Q: What does PBE+D3 give for Cu2NCl (C2) (lattice fixed to that of Cu2NBr) (remark: doubtful)?
A: The density of states within about 0.2 eV of the Fermi level is 0.245 states/eV per atom.

Q: What does AM05 give for FeB-type HfSi (biaxially strained by +1.5% in the (001) plane)?
A: The density of states within about 0.2 eV of the Fermi level is 0.223 states/eV per atom.

Task: estimate the LDA result for GeScInSe4 (I-4m2) (biaxially strained by +2% in the (001) plane).
Answer: density of states within about 0.2 eV of the Fermi level 0.231 states/eV per atom

Q: What does PBEsol give for FeTe (P63/mmc)?
A: The density of states within about 0.2 eV of the Fermi level is 1.269 states/eV per atom, the spin polarisation near the Fermi level is -61.49 % and the largest spin moment on one atom is 2.197 μB.
When FeTe (P4/nmm) is measured, the ordered moment is 2.3 μB (for Fe, approximate).

Q: What does WC give for AgPt7 (Fm-3m) (remark: doubtful)?
A: The density of states within about 0.2 eV of the Fermi level is 1.225 states/eV per atom.

Task: estimate the r2SCAN result for PdNiSi2 (Pmc21).
Answer: density of states within about 0.2 eV of the Fermi level 0.268 states/eV per atom

Task: estimate the PBE+D3(BJ) result for ZrReS4 (P-6m2).
Answer: density of states within about 0.2 eV of the Fermi level 0.593 states/eV per atom

Q: What does r2SCAN give for AuTlTe2 (I-4m2) (lattice fixed to that of AgTlTe2) (remark: doubtful)?
A: The density of states within about 0.2 eV of the Fermi level is 0.409 states/eV per atom.

Q: What does PBE give for CaTaO3 (I4/mcm) (lattice fixed to that of CaRuO3)?
A: The density of states within about 0.2 eV of the Fermi level is 0.286 states/eV per atom.

Q: What does LDA give for HfN (P63/mmc)?
A: The density of states within about 0.2 eV of the Fermi level is 0.257 states/eV per atom and the mean Fermi velocity is 5.027 10⁵ m/s.

Task: estimate the TPSS result for SnGeSi2N4 (I-4) (at 8 GPa).
Answer: density of states within about 0.2 eV of the Fermi level 0.133 states/eV per atom

Q: What does r2SCAN give for Cu2TaN2Br (P-6m2)?
A: The density of states within about 0.2 eV of the Fermi level is 0.677 states/eV per atom.